Simulation summary

* ZnSnF6(01-12) [R-3] covered by AlF3(0001) [R-3c], lattice match 2: r2SCAN+rVV10 work of separation per unit area 0.971 J m-2, minimum interfacial distance 1.70 Å, interfacial dipole 0.921 eV